At the PBEsol level, In2GaP2As (Immm) (at 10 GPa) shows a volume of 17.9 Å³/atom.

At the r2SCAN level, Pb2IrO4 (P4/mmm) (on the lattice of Ba2IrO4) shows a magnetic moment per atom of 0.00 μB per atom.

According to LDA, PbZn5S6 (P3m1) (remark: doubtful: it includes the strain energy of another functional's geometry) has a heat of formation of -0.75 eV atom⁻¹.

At the r2SCAN level, Cu2HgO3 (C2/m) shows a DOS within ~0.4 eV of E_F of 0.427 states/eV per atom.

According to r2SCAN, Zn2Sc3AlO8 (R-3m) (on the lattice of Zn2Ga3AlO8) has a directionally averaged hole effective mass (harmonic mean) of 1.045 mₑ.

According to r2SCAN, Ti2GeSiO8 (I-4) (remark: doubtful) has an electron band mass of 3.65 mₑ.

According to GW (G0W0 from r²SCAN), C18H10S4 (P-1) has a calculated energy gap of 2.12 eV.

According to r2SCAN, Cs2PbBr4 (C2/m) (on the lattice of Rb2PbBr4) (remark: doubtful: it relaxed to a cell whose proportions differ from the given one's by over 8%) has a calculated minimum vertical band gap of 3.450 eV.

At the PBEsol level, Ba2FePbN6 (P4/mmm) shows a volume of 14.6 Å³/atom.

According to r2SCAN, Pb2ZnSSe2 (Cmc2_1) has an electron band mass of 0.28 mₑ.

At the LAK level, Ba2SH2 (I4/mmm) shows a median of the optical transition energies of 6.565 eV.

At the MS-PBEl level, MgB4 (Pnma) (+2.4% biaxial strain in the (001) plane) shows a strain energy E_s of 9.434 meV/atom and an average in-plane stress (tensile positive) of 6.983 GPa.

At the DD-RSH-CAM level, C6H2B2Cl2O4 (P-1) (at 4 GPa) shows a calculated energy gap of 5.40 eV.

According to optB88-vdW, IrSn (Pm-3m) (remark: doubtful: it includes the strain energy of another functional's geometry) has a heat of formation of 0.14 eV atom⁻¹.

At the r2SCAN level, Zr3W2 (I4/mmm) shows a DOS within ~0.2 eV of E_F of 1.379 states/eV per atom, a Voigt–Reuss–Hill shear modulus of 35.49 GPa, a Hill-averaged Young's modulus of 97.16 GPa, a C11 of 189.7 GPa, a C12 of 107.8 GPa and a C13 of 94.38 GPa.

At the rVV10 level, CTe2 (P4_2/mnm) (remark: doubtful: two programs disagree under rVV10) shows an electron band mass of 0.52 mₑ.

According to r2SCAN, Rh3Zn2In (P4/mmm) has a volume of 14.3 Å³/atom.

At the r²SCAN+D3(BJ) level, GaAsO3 (R3m) shows a directionally averaged hole effective mass (harmonic mean) of 1.600 mₑ.

According to MS0, LiFeO2 (I41/amd) (spins parallel) has a spin polarisation of the electronic states near the Fermi level of -47.55 %.

According to PET-OMat-S (machine-learned potential), IrCo2Ni2Al5 (R3m) has a heat of formation of -0.67 eV atom⁻¹.

According to HSE06, CrPtF6 (P-1) (on the lattice of CuPtF6) (remark: doubtful) has an electron band mass of 1.38 mₑ.

According to MACE-MPA-0+D3(BJ) (machine-learned potential), chalcopyrite AgGaS2 (-0.8% biaxial strain in the (100) plane) has a strain energy E_s of 0.380 meV/atom and an average in-plane stress (tensile positive) of -0.365 GPa.

At the PBEsol level, BeCd2Se2Te (P3m1) (remark: doubtful) shows an average high-frequency dielectric constant of 7.707 and a long-wavelength index of refraction (isotropic average) of 2.776.

According to optB88-vdW, rutile WO2 (P4_2/mnm) (at 4.5 GPa) has a DOS within ~0.2 eV of E_F of 0.310 states/eV per atom.